Calculated properties

## ordered ZnSn₀.₅Si₀.₅P₂ [I-4, #82]
r2SCAN results
elastic stiffness C11: 128 GPa
elastic stiffness C12: 57.4 GPa
elastic stiffness C13: 61.0 GPa
elastic stiffness C33: 128 GPa
elastic stiffness C44: 65.1 GPa
elastic stiffness C66: 63.3 GPa

## cubic ZnS, temperature: 300 K
r2SCAN results
median mean free path (MFP) of heat-conducting phonons: 290 nm
median group velocity of heat-carrying phonons: 2.7 km s⁻¹
median lifetime of heat-carrying phonons: 100 ps